## Ti5NbC5 (Cm)
r2SCAN results
magnetic moment per atom: 0.00 Bohr magnetons per atom

## Co7Ni2 (P-31m)
r2SCAN results
percentage of the positive CTE contribution offset by negative-Grüneisen modes at 300 K (r2SCAN): 0.00 %
orientationally averaged coefficient of linear thermal expansion α_L at 300 K from fully quasiharmonic r²SCAN calculations: 11.8 ppm/°C
r2SCAN mismatch in average coefficient of linear thermal expansion at 300 K against a target of 21 × 10⁻⁶/K: 9.9 ppm/°C

## beta-Li2SO4
HSE06 results
electronic contribution to the dielectric constant: 2.13
lowest Γ-point optical vibrational wavenumber: 79 cm^-1
frequency of the highest optical mode at the Γ point (LO–TO splitting included): 1252 cm^-1

## Ga2SiTe (I-42d)
r2SCAN results
lattice contribution to the thermal conductivity at 300 K, maximized over direction (Boltzmann equation, r2SCAN functional): 12.23 W/m·K

## Bi3MgO7 (Pnma)
r2SCAN results
mass density: 8.67 g/cc
decomposition energy (negative if stable): 138 meV/atom
cohesion energy: 3.89 eV atom⁻¹
total density of states (TDOS) at E_F: 0.37 per eV per atom

## InGeSe3 (P-31m)
HSE06 results
valence-band N_v*K* at the HSE06 level: 6.8
HSE06 hole effective mass along the lightest direction: 0.40 mₑ
HSE06-calculated hole mass m_h along the highest-mass direction: 1.95 mₑ
smallest HSE06 direct gap between the top two valence bands near the band edge: 0.13 eV
assured valence-band Fermi surface complexity factor N_v*K* from HSE06: 6.8
assured m*_DOS,h (HSE06): 3.04 mₑ

## NiAuIn4 (P4/mmm)
r2SCAN, with independent particles results
imaginary refractive index k of the film at 193 nm: 1.73
film RI at 193 nm: 0.78
absorber thickness for OD = 3 at λ = 193 nm: 67 nm

## RbCuHfSe3 (P21/m)
r2SCAN results
lattice contribution to the thermal conductivity at 300 K, maximized over direction (Boltzmann equation, r2SCAN functional): 2.25 W/m·K

## Fe12SiB5 (I422)
r2SCAN results
mean atomic volume: 9.5 Å3/atom

## SrCaTiNbO6 (F-43m)
r2SCAN results
mass density: 4.91 g/cc
decomposition energy (negative if stable): 49 meV/atom
cohesion energy: 6.45 eV atom⁻¹
total density of states (TDOS) at E_F: 0.21 per eV per atom

## Fe2Co3Si (P-3m1)
r2SCAN results
mean atomic volume: 11.2 Å3/atom

## VCo2Ni (R-3m), (02-21) surface plane
r2SCAN results
workfunction: 4.67 eV

## Sr2TmNbO6 (Imm2)
HSE06 results
birefringence Δn (λ = 193 nm, HSE06 bands): 0.028
refractive index n at 193 nm from the HSE06 band structure: 2.51

## LaN2 (C2/c)
r2SCAN results
modulus of elasticity in shear: 45 GPa
Young's modulus (Y): 119 GPa

## α-Zr (P63/mmc), (20-23) surface
r2SCAN results
workfunction: 3.56 eV
experiment: Zr (P63/mmc): work function = 4 eV (polycrystal, preferred literature value)

## Ac6OsO12 (R-3)
r2SCAN with the gap of HSE06, with independent particles results
imaginary refractive index k of the film at 248 nm: 0.33
film RI at 248 nm: 1.84